Computed values

amorphous Ga-Zn oxide (Ga:Zn = 1:5), Zn atom (bonded to 4 O at 1.91 to 2.13 Å), defect-free, quenched sample 2; DFT-r2SCAN (remark: such values missed their lab check; a learned potential made the glass); quadrupole coupling C_Q of ⁶⁷Zn: 21.8 MHz; field-gradient asymmetry η: 0.83
acac transfer from adsorbed Al(acac)(CH3) to the Al/Ni-terminated NiAl(110) surface to leave adsorbed Al(CH3), acac: acetylacetonate; optB88-vdW//rev-vdW-DF2 (remark: the same calculation in rev-vdW-DF2 missed its lab check; DFT didn't follow the whole path); activation barrier from the adsorbed reactant: 0.98 eV
(CH3)3CNH2 adsorbed on Si-terminated Mo3Si(110); optB88-vdW//rev-vdW-DF2 (remark: the same calculation in rev-vdW-DF2 missed its lab check); adsorption energy (negative if bound): -1.32 eV; formation energy (against CH4(g), NH3(g) and H2(g)): 1.28 eV
self-trapped hole center in a-In2O3 (peroxide configuration, q = +2), on atoms within a few Å of an O site of the highest valence state, which started with In bonds of 2.09, 2.15 and 2.25 Å, for E_C − E_F = 0, perfect film taken as zero; HSE06 (relaxed in HSE06) (remark: a learned potential made the glass; not checked against measurements, and a related check on crystals missed; one site in one model); formation energy (charge +2): 2.08 eV
carbon (space group Fd-3m), (110) slab, surface relaxed with 1×1 periodicity, 18.9 Å slab terminated at a 1.26 Å interplanar gap; DFT-r2SCAN; work function: 5.42 eV; vs measured: C (diamond, Fd-3m): work function = 4.8 eV (natural diamond)
single W adatom on monolayer WS2; rev-vdW-DF2 (remark: the same calculation in r2SCAN+rVV10 missed its lab check on metal adatoms; the adatom is metastable, as it's lower once it enters or rearranges the surface); adsorption energy from the free atom (negative if bound): -1.633 eV
amorphous Al2O3 with 7.2 OH/nm², reaction O-H* + HfCl4 → O-HfCl3* + HCl at a full inhibitor layer of aniline (bound by aniline + OH* → C6H6N* + H2O; 4.5 per nm²), 1.11 nm² periodic slab, gas held at 10 Pa; transition-state theory on r2SCAN+rVV10 (remark: not checked against measurements; from a constrained structure, not a true saddle; one patch of a glass that a learned potential made; other bonds change too; the final products' energy is unknown; the slab has a lower form; with estimated vibrations); log10 of the net rate per site in s⁻¹, ignoring competing reactions (150 °C): -56.7; log10 of the net rate per site in s⁻¹, ignoring competing reactions (250 °C): -45.9; log10 of the net rate per site in s⁻¹, ignoring competing reactions (350 °C): -38.5
perovskite BaTiO3, (111) film at -2% biaxial strain, space group R3m, pseudocubic axes a ≤ b ≤ c; DFT-PBEsol (remark: not checked against measurements; the cell is polar, so this may be a frozen ferroelectric's response); ionic polarization from formal charges: 18.8 μC/cm²
third transition state for cleavage of the Si–O bond in the SiO2 cluster model SiF3-OSi(OH)3 by H2F3⁻ in aqueous solution, 3 further explicit waters, etchant at 1 mol/L, associative path; at this point: H transfer; ωB97M-V/SMD//B3LYP-D4; Si-O Wiberg bond order (bond to the leaving group): 0.43; intrinsic atomic orbital charge on the central Si: 2.00 e; intrinsic atomic orbital charge on the leaving O: -0.93 e
amorphous SiOC (9 at.% C, no H, modeled as Si42C10O64), one He atom; rev-vdW-DF2 on r2SCAN+rVV10 geometries (remark: not checked against measurements; the glass is a bond-switching model; in some cells the top is approximate, as no saddle converged); barrier to permeation (highest point of the easiest path through the glass, relative to the free gas, median over 5 cells): 0.15 eV; barrier to diffusion (highest point of the easiest path through the glass, relative to the lowest site, median over 5 cells): 0.21 eV
gas-phase dissociative electron attachment e⁻ + TiCpH3 → TiCpH2 + H⁻; ωB97M-V//ωB97X-D3(BJ) (remark: not checked against measurements); thermochemical threshold energy at 0 K: 1.52 eV
melt-quenched amorphous InGaZnO4 (quench rate 270 K/ps), O atom (bonded to 2 In and 1 Zn; 3.29 Å from the defect) at an O vacancy holding one H (charge +1; as H on metal; the missing O was bonded to 1 In, 1 Ga and 1 Zn; nearest metals Ga at 1.8 Å, Zn at 1.9 Å, In at 2.2 Å, Zn at 3.2 Å and Ga at 3.2 Å); HSE06 on r2SCAN geometries (remark: such values missed their lab check; a learned potential made the glass); quadrupole coupling C_Q of ¹⁷O: 3.36 MHz